Computed values

compound	space group	case	method	μ(Ag) in the lowest-energy state [μB]	defect relaxation volume in the ground state [Å^3]	d_min(Ag-V) in the lowest-energy configuration [angstrom]	d_min(Ag-Al) in the lowest-energy configuration [angstrom]
V2AlC	P63/mmc	Ag migration by the vacancy mechanism, on Al's site, paired with a vacancy of Al	DFT (r2SCAN)	0	3.0	2.76	2.83